{"compound": "tetragonal SrZn₂GeSi", "space_group": "I4mm, tetragonal", "method": "DFT-r2SCAN", "average volume per atom [Å^3/atom]": 19.6}
{"compound": "tetragonal Hg₂SnGeP₄", "space_group": "I-4, tetragonal", "method": "MACE-MPA-0+D3(BJ) (machine-learned potential)", "average volume per atom [Å^3/atom]": 23.6}